| compound | space group | case | functional | remark | substitution energy [eV] |
|---|---|---|---|---|---|
| cubic CaSiO₃ perovskite | - | tantalum substitutional on calcium (TaCa), 1 in 8 | hybrid DFT (HSE06) | doubtful: it includes the strain energy of another functional's geometry | 9.4 |
| Mg3V2O8 | Cmce | Na substituting for Mg (site 2 of 2), 1 in 6 | DFT-LDA | doubtful: it includes the strain energy of another functional's geometry | 4.2 |